Simulation summary

At the r²SCAN level, a scandium–nitrogen defect pair (Sc_Ga–N_i) in GaN (charge 0, C1 but nearly Cs symmetry, atom: the defect's N, with 1 N, 1 Ga and 1 Sc as neighbours) shows an on-site force constant (stiffest axis, with all other atoms held) of 56.3 eV/Å², an on-site force constant (middle axis, with all other atoms held) of 22.0 eV/Å² and an on-site force constant (softest axis, with all other atoms held) of 1.06 eV/Å².
According to r²SCAN, Al on Y's site next to Hf on Y's site in cubic Y2O3 (space group Ia-3) (charge -1, C1 symmetry, atom: the defect's Al, with 2 O as neighbours) has an on-site force constant (stiffest axis, with all other atoms held) of 23.5 eV/Å², an on-site force constant (middle axis, with all other atoms held) of 13.5 eV/Å² and an on-site force constant (softest axis, with all other atoms held) of 5.36 eV/Å².
At the r²SCAN level, a gallium–oxygen defect pair (Ga_Si–O_C) in 4H-SiC (space group P6_3mc, No. 186) (4H polytype, charge 0, C1 symmetry, atom: the defect's O, with 2 Si and 1 Ga as neighbours) shows an on-site force constant (stiffest axis, with all other atoms held) of 19.8 eV/Å², an on-site force constant (middle axis, with all other atoms held) of 11.0 eV/Å² and an on-site force constant (softest axis, with all other atoms held) of 5.05 eV/Å².
At the r²SCAN level, a carbon–magnesium defect pair (C_B–Mg_B) in cubic BN (charge 0, Cs symmetry, atom: the defect's C, with 4 N as neighbours) shows an on-site force constant (stiffest axis, with all other atoms held) of 46.2 eV/Å², an on-site force constant (middle axis, with all other atoms held) of 37.9 eV/Å² and an on-site force constant (softest axis, with all other atoms held) of 36.6 eV/Å².
According to r²SCAN, a carbon–vacancy defect pair (C_O–V_O) in ferroelectric orthorhombic HfO2 (charge +2, at a 3-fold site of O, C1 symmetry, atom: the defect's C, with 1 O and 4 Hf as neighbours) has an on-site force constant (stiffest axis, with all other atoms held) of 27.5 eV/Å², an on-site force constant (middle axis, with all other atoms held) of 15.6 eV/Å² and an on-site force constant (softest axis, with all other atoms held) of 5.52 eV/Å².
According to r²SCAN, an oxygen–oxygen defect pair (O_F–O_F) in α-CaF2 (charge +1, D2h symmetry, atom: one of the defect's two O, with 1 O, 4 Ca and 4 F as neighbours) has an on-site force constant (stiffest axis, with all other atoms held) of 41.6 eV/Å², an on-site force constant (middle axis, with all other atoms held) of 8.54 eV/Å² and an on-site force constant (softest axis, with all other atoms held) of 2.35 eV/Å².
At the r²SCAN level, a silicon–lithium defect pair (Si_Ge–Li_i) in Ge (at the measured lattice, charge +1, C2v symmetry, atom: the defect's Li, with 9 Ge and 1 Si as neighbours) shows an on-site force constant (stiffest axis, with all other atoms held) of 3.30 eV/Å², an on-site force constant (middle axis, with all other atoms held) of 3.17 eV/Å² and an on-site force constant (softest axis, with all other atoms held) of 3.15 eV/Å².
At the r²SCAN level, a magnesium–nitrogen defect pair (Mg_Al–N_O) in rhombohedral LaAlO3 (charge +4, C1 symmetry, atom: the defect's Mg, with 5 O as neighbours) shows an on-site force constant (stiffest axis, with all other atoms held) of 18.2 eV/Å², an on-site force constant (middle axis, with all other atoms held) of 18.0 eV/Å² and an on-site force constant (softest axis, with all other atoms held) of 16.4 eV/Å².
According to r²SCAN, a nitrogen–phosphorus defect pair (N_S–P_S) in molybdenite (MoS2) (space group P6_3/mmc, No. 194) (2H polytype, at the measured lattice, charge 0, C3v symmetry, atom: the defect's P, with 1 N and 3 Mo as neighbours) (remark: the structure may be metastable in r2SCAN) has an on-site force constant (stiffest axis, with all other atoms held) of 12.5 eV/Å², an on-site force constant (middle axis, with all other atoms held) of 12.5 eV/Å² and an on-site force constant (softest axis, with all other atoms held) of 11.6 eV/Å².
At the r²SCAN level, a magnesium–nitrogen defect pair (Mg_Ga–N_As) in GaAs (charge -1, C3v symmetry, atom: the defect's N, with 3 Ga and 1 Mg as neighbours) shows an on-site force constant (stiffest axis, with all other atoms held) of 11.6 eV/Å², an on-site force constant (middle axis, with all other atoms held) of 11.6 eV/Å² and an on-site force constant (softest axis, with all other atoms held) of 10.4 eV/Å².
According to r²SCAN, a carbon–calcium defect pair (C_O–Ca_Zr) in monoclinic ZrO2 (space group P2_1/c, No. 14) (charge -1, at a 3-fold site of O, C1 symmetry, atom: the defect's C, with 1 O and 2 Zr as neighbours) has an on-site force constant (stiffest axis, with all other atoms held) of 28.2 eV/Å², an on-site force constant (middle axis, with all other atoms held) of 12.5 eV/Å² and an on-site force constant (softest axis, with all other atoms held) of 6.05 eV/Å².
According to r²SCAN, a boron–silicon defect pair (B_C–Si_C) in diamond (C) (charge +1, C3v symmetry, atom: the defect's B, with 3 C and 1 Si as neighbours) has an on-site force constant (stiffest axis, with all other atoms held) of 42.9 eV/Å², an on-site force constant (middle axis, with all other atoms held) of 42.4 eV/Å² and an on-site force constant (softest axis, with all other atoms held) of 27.4 eV/Å².